Simulation summary

## Rh5CuAl4 (P4/mmm, tetragonal)
r²SCAN results
remark: metallic, and in good metals electrons carry most of the heat
electronic thermal conductivity from the Wiedemann–Franz law at 300 K: 88 W m-1 K-1
Pugh ratio (K/G): 1.92
speed of longitudinal sound waves: 6.44 km s⁻¹
v_t: 3.57 km s⁻¹
v_m: 3.97 km s⁻¹
Debye temp.: 502 K
κ_ph,min: 1.4 W m-1 K-1

## hexagonal HoMnO3 (P63cm, hexagonal)
r2SCAN+U shifted to the HSE06 gap results
n_o(589 nm): 2.16
c-axis refractive index at 589 nm: 2.21

## Ca3Pm2UAs6 (C2/m, monoclinic)
HSE results
remark: 4f levels left out
calculated energy gap: 1.13 eV

## BaMg3In3 (Pmmn, orthorhombic)
r²SCAN results
L*: 85
CIELAB red-green coordinate a*: -1
CIE b*: -4
C* value in CIELAB color space: 4

## SrPb4S5 (Immm, orthorhombic)
r2SCAN shifted to the HSE06 gap+SOC results
n_∞: 3.54
clamped-ion dielectric permittivity ε(∞): 12.6
refractive index n (λ = 589 nm): 4.30
birefringence in the long-wavelength limit: 0.284
birefringence Δn at 589 nm: 0.653
photon energy at which the direct absorption coefficient reaches 1 μm⁻¹: 0.95 eV

## NbMoRhPt (Pmmm)
r²SCAN results
ρλ along the worst axis: 9.25 ×10⁻¹⁶ Ω m²

## MgRhPd14 (Amm2)
r²SCAN results
V/N: 15.0 Å³/atom

## W2Cr4Al3C3 (C2/c)
r²SCAN results
C 2p electron count per atom (filled states): 3.2
occupied C 2p band center relative to the Fermi level: -5.47 eV

## Zr3Pd2CuZn3 (P-62m, hexagonal)
r²SCAN results
principal EFG component V_zz at the Zn site: -2.30 ×10²¹ V/m²
η of the EFG at Zn: 0.37
Zn NQCC (absolute value): 6.79 MHz
highest NQR transition frequency for Zn: 1.98 MHz

## Tl2PtBr2Cl2 (Pmm2, orthorhombic)
r2SCAN+rVV10 results
hull distance: 48 meV/atom
energy of cohesion: 3.16 eV/atom
density: 6.32 g/cm³
spin-orbit-corrected formation energy per atom: -0.758 eV/atom

## chalcopyrite InGaAs2
r2SCAN+rVV10 results
mean Bader atomic volume of indium: 22.9 Å^3
mean Bader atomic volume of gallium: 16.8 Å^3
mean Bader atomic volume of arsenic: 30.4 Å^3

## Bi2MnF8 (C2/m)
r2SCAN+U shifted to the HSE06 gap results
n_∞: 1.82
clamped-ion dielectric permittivity ε(∞): 3.31
refractive index n (λ = 589 nm): 1.85
birefringence in the long-wavelength limit: 0.025
birefringence Δn at 589 nm: 0.024
V_d: 43

## Li2CeNpSe4 (P2/m, monoclinic)
r²SCAN results
conduction-band density-of-states effective mass: 0.46 m0
effective density of states at the conduction band edge at 300 K: 8e+18 cm^-3
energy separation to the next conduction band of the same spin: 0.03 eV
energy distance to the bottom of the conduction band of opposite spin: 0.42 eV
hole DOS effective mass: 16 m0
valence band effective density of states N_v at 300 K: 1.6e+21 cm^-3

## C13H15FO2 (P-1, triclinic)
HSE results
calculated smallest direct band-gap energy E_g,dir: 5.59 eV
calculated electronic band gap E_g with SOC included: 5.53 eV

## Y3Pd2Ga9 (Immm, orthorhombic)
r²SCAN results
Bader partial charge averaged over Y sites: 1.62 e
Bader partial charge averaged over Pd sites: -0.86 e
Bader partial charge averaged over Ga sites: -0.35 e

## Zr3Mn2In3 (P-62m, hexagonal)
r²SCAN results
spectral extent of optical hyperbolicity: 0.00 eV
average interband ε₂ between 800 and 2500 nm: 37